First-principles data

NaYIn2Cl6 (R3)
functional: PET-MAD-S 1.6 (machine-learned potential)
isotropic shear modulus μ (Hill approximation): 7.48 GPa
Young's modulus (Voigt–Reuss–Hill average): 19.60 GPa
elastic stiffness c11: 29.40 GPa
elastic stiffness c12: 17.50 GPa
elastic stiffness c13: 11.29 GPa
elastic stiffness c33: 20.92 GPa